Simulation summary

DFT (PBEsol) run on ordered Ge0.0625Si0.9375 (Cm), neutral Va_{Si} (site 14 of 15), 48-atom cell, Si-rich (remark: doubtful) finished: defect formation energy = 2.64 eV